Task: estimate the HSEsol result for rhombohedral Na4Lu4SeS7 [R3m, #160] (remark: doubtful: it includes the strain energy of another functional's geometry).
Answer: excess enthalpy over a mechanical mixture of R-3m NaLuSe2 and R-3m NaLuS2 3.723 meV per atom